gas-phase reaction e + CoF(CO) → CO⁺ + CoF + 2e / ωB97M-V//ωB97X-D3(BJ) (remark: not checked against measurements; a ground state's spin is unsure; spin-contaminated) / thermochemical threshold energy at 0 K 15.87 eV
dissociative electron capture by gaseous TeO2Cl to give TeO2 + Cl⁻ / CCSD(T)//ωB97X-D3(BJ) (remark: not checked against measurements) / thermochemical threshold energy at 0 K -2.57 eV
electron-impact ion-pair formation from gas-phase PF2Br giving PFBr⁺ and F⁻ / B2GP-PLYP-D3(BJ)//ωB97X-D3(BJ) (remark: not checked against measurements) / thermochemical threshold energy at 0 K 10.40 eV
gas-phase dissociative ionization e⁻ + SnH3(vinyl) → SnH3 + C2H3⁺ + 2 e⁻ / r²SCAN-D4//ωB97X-D3(BJ) (remark: not checked against measurements) / thermochemical threshold energy at 0 K 11.69 eV
gas-phase dissociative ionization e⁻ + furan → C4H3O⁺ (SMILES [c]1ccoc1) + H + 2 e⁻ / PBE0-D3(BJ)//ωB97X-D3(BJ) / thermochemical threshold energy at 0 K 13.82 eV
the gas-phase dissociative electron attachment e⁻ + MoF(NH2) → Mo(NH2)⁻ + F / PBE0-D3(BJ)//ωB97X-D3(BJ) (remark: not checked against measurements) / thermochemical threshold energy at 0 K 5.06 eV
gas-phase dissociative ionization e⁻ + Mo(NtBu)2Br → Mo(NtBu)2⁺ + Br + 2 e⁻ / PBE0-D3(BJ)//ωB97X-D3(BJ) (remark: not checked against measurements) / thermochemical threshold energy at 0 K 10.31 eV
electron-impact ion-pair formation from gas-phase SeF5 giving SeF4⁺ and F⁻ / PBE0-D3(BJ)//ωB97X-D3(BJ) (remark: not checked against measurements) / thermochemical threshold energy at 0 K 10.33 eV
F atom elimination from POF2 upon gas-phase electron capture to leave the POF⁻ anion / CCSD(T)//ωB97X-D3(BJ) (remark: not checked against measurements) / thermochemical threshold energy at 0 K 2.48 eV
Cl atom elimination from SbCl2Br upon gas-phase electron capture to leave the SbClBr⁻ anion / PBE0-D3(BJ)//ωB97X-D3(BJ) (remark: not checked against measurements; a ground state's spin is unsure) / thermochemical threshold energy at 0 K 1.42 eV
dissociative electron capture by gaseous CoFCl to give CoCl + F⁻ / PBE0-D3(BJ)//ωB97X-D3(BJ) (remark: not checked against measurements) / thermochemical threshold energy at 0 K 1.80 eV
gas-phase reaction e + TeF2 → TeF + F⁺ + 2e / B2GP-PLYP-D3(BJ)//ωB97X-D3(BJ) (remark: not checked against measurements) / thermochemical threshold energy at 0 K 20.95 eV
gas-phase ion-pair formation e⁻ + Ru(allyl)Br(CO)2 → Ru(allyl)(CO)2⁺ + Br⁻ + e⁻ / ωB97M-V//ωB97X-D3(BJ) (remark: not checked against measurements) / thermochemical threshold energy at 0 K 6.52 eV
ion-pair process e⁻ + TiCl3(OAc)(g) → TiCl3⁻(g) + OAc⁺(g, rearranged) + e⁻ / r²SCAN-D4//ωB97X-D3(BJ) (remark: not checked against measurements) / thermochemical threshold energy at 0 K 10.23 eV
the gas-phase ion-pair formation e⁻ + WOBr3 → WOBr2⁺ + Br⁻ + e⁻ / r²SCAN-D4//ωB97X-D3(BJ) (remark: not checked against measurements) / thermochemical threshold energy at 0 K 8.35 eV
gas-phase electron–TaH5 collision process yielding the TaH4⁺ fragment ion, a neutral H atom and 2 free electrons / ωB97M-V//ωB97X-D3(BJ) (remark: not checked against measurements) / thermochemical threshold energy at 0 K 10.52 eV
the gas-phase dissociative electron attachment e⁻ + AsH2(iPr) → AsH2⁻ + iPr / r²SCAN-D4//ωB97X-D3(BJ) (remark: not checked against measurements) / thermochemical threshold energy at 0 K 1.04 eV
the gas-phase dissociative ionization e⁻ + Ag(Me-amd) → Ag⁺ + Me-amd + 2 e⁻, Me-amd: N,N'-dimethylacetamidinato / ωB97M-V//ωB97X-D3(BJ) (remark: not checked against measurements) / thermochemical threshold energy at 0 K 9.28 eV
electron-induced ion-pair dissociation of gaseous C5F10O into F⁻ and a weakly bound CF3C(O)C(CF3)2⁺ complex, parent molecule: perfluoro(3-methyl-2-butanone) / PBE0-D3(BJ)//ωB97X-D3(BJ) (remark: not checked against measurements) / thermochemical threshold energy at 0 K 8.81 eV
the gas-phase dissociative electron attachment e⁻ + Rh(thd)(CO) → Rh(CO) + thd⁻, thd: 2,2,6,6-tetramethyl-3,5-heptanedionato / ωB97M-V//ωB97X-D3(BJ) (remark: not checked against measurements) / thermochemical threshold energy at 0 K 0.60 eV
the gas-phase dissociative ionization e⁻ + In(Me-amd) → In + Me-amd⁺ (rearranged) + 2 e⁻, Me-amd: N,N'-dimethylacetamidinato / PBE0-D3(BJ)//ωB97X-D3(BJ) (remark: not checked against measurements) / thermochemical threshold energy at 0 K 11.33 eV
the gas-phase dissociative electron attachment e⁻ + SiF2Br → SiFBr + F⁻ / ωB97M-V//ωB97X-D3(BJ) (remark: not checked against measurements) / thermochemical threshold energy at 0 K 1.09 eV
the gas-phase dissociative ionization e⁻ + SOF → SF⁺ + O + 2 e⁻ / ωB97M-V//ωB97X-D3(BJ) (remark: not checked against measurements) / thermochemical threshold energy at 0 K 15.52 eV
dissociative electron attachment to gas-phase VO(NH2) forming NH2⁻ and VO / r²SCAN-D4//ωB97X-D3(BJ) (remark: not checked against measurements) / thermochemical threshold energy at 0 K 2.64 eV
dissociative electron attachment to gas-phase CF3CH2CH3 forming C2H5⁻ and CF3, parent molecule: 1,1,1-trifluoropropane / PBE0-D3(BJ)//ωB97X-D3(BJ) (remark: not checked against measurements) / thermochemical threshold energy at 0 K 4.51 eV
gas-phase electron–FeOF2 collision process yielding the FeOF⁺ fragment ion, a neutral F atom and 2 free electrons / ωB97M-V//ωB97X-D3(BJ) (remark: not checked against measurements; a ground state's spin is unsure) / thermochemical threshold energy at 0 K 14.25 eV
the gas-phase ion-pair formation e⁻ + Fe(C4H6)(CO) → Fe(CO)⁻ + 1,3-C4H6⁺ + e⁻, ligand: butadiene / B2GP-PLYP-D3(BJ)//ωB97X-D3(BJ) (remark: not checked against measurements) / thermochemical threshold energy at 0 K 10.36 eV
La⁺ + Br + 2e⁻ channel of gas-phase LaBr electron ionization / r²SCAN-D4//ωB97X-D3(BJ) (remark: not checked against measurements; includes a large, rough spin-orbit shift; a ground state's spin is unsure; an atom's spin-orbit lowering may be too small) / thermochemical threshold energy at 0 K 10.03 eV
dissociative electron capture by gaseous BCl(NH2)2 to give B(NH2)2 + Cl⁻ / CCSD(T)//ωB97X-D3(BJ) (remark: not checked against measurements) / thermochemical threshold energy at 0 K 1.76 eV
gas-phase reaction e + AlCl2(OH2) → H2O⁺ + AlCl2 + 2e / ωB97M-V//ωB97X-D3(BJ) (remark: not checked against measurements) / thermochemical threshold energy at 0 K 13.27 eV
gas-phase dissociative electron attachment e⁻ + AlMe2Ph → AlMePh + CH3⁻ / PBE0-D3(BJ)//ωB97X-D3(BJ) (remark: not checked against measurements) / thermochemical threshold energy at 0 K 3.50 eV
gas-phase dissociative ionization e⁻ + C6H5F → C6H4F (SMILES Fc1[c]cccc1) + H⁺ + 2 e⁻, parent molecule: fluorobenzene / ωB97M-V//ωB97X-D3(BJ) / thermochemical threshold energy at 0 K 18.40 eV